Calculated properties

Y2ReIr3 (R-3m)
functional: DFT-r2SCAN
formation energy from the elements: -0.74 eV/atom

CdS (C2/m)
functional: r2SCAN+rVV10
formation energy from the elements: -0.71 eV/atom
measured: CdS (greenockite, P63mc): formation enthalpy = -161.9 kJ/mol (298.15 K)

SrCu7Mn4GaGe3Se16 (P1)
functional: DFT-HSE06
formation energy from the elements: -0.65 eV/atom

Bi2AuSr2Ba2 (R-3m, no. 166)
functional: r2SCAN+rVV10
formation energy from the elements: -0.98 eV/atom

La2Rb2S3 (R-3m, no. 166)
functional: r2SCAN+rVV10
formation energy from the elements: -1.93 eV/atom

BiSbClF7 (P-1, no. 2)
functional: DFT-HSE06
formation energy from the elements: -2.21 eV/atom

Ga3Zr8Ge11AsTe (Amm2, no. 38)
functional: DFT-r2SCAN
formation energy from the elements: -0.68 eV/atom

Pt2Ni4W2V (Immm, no. 71)
functional: DFT-r2SCAN
formation energy from the elements: -0.22 eV/atom

Ca3AsTe (I4/mmm, no. 139)
functional: DFT-r2SCAN
formation energy from the elements: -1.41 eV/atom

Ga2ZnTeSe3 (P1, no. 1)
functional: r2SCAN+rVV10
formation energy from the elements: -0.67 eV/atom

GdFeO3-type PaNaO3
functional: DFT-r2SCAN
formation energy from the elements: -3.31 eV/atom

SnTa2O6 (P31m)
functional: DFT-r2SCAN
formation energy from the elements: -2.65 eV/atom

BaCsHO (F-43m, no. 216)
functional: DFT-r2SCAN
formation energy from the elements: -1.44 eV/atom

Zr2CN (P4/nmm, no. 129)
functional: DFT-r2SCAN
formation energy from the elements: -1.51 eV/atom

tungstyl chloride (Cc, no. 9)
functional: r2SCAN+D4
formation energy from the elements: -1.81 eV/atom
measured: WO2Cl2 (phase not stated): formation enthalpy = -186.5 kcal/mol (298 K)

Ag2Te4O11 (P-1)
functional: r2SCANh
formation energy from the elements: -0.87 eV/atom